A (201)-oriented surface of cohenite (Fe3C) was studied in r2SCAN meta-GGA, where its surface energy equals 2.35 J/m2.